| compound | symmetry | case | functional | mean atomic volume [Å3/atom] |
|---|---|---|---|---|
| MgZnO$_2$ | R-3m, #166 | ε$_{biax}$ = -0.75% in the (0001) plane | GGA-PBE | 9.8 |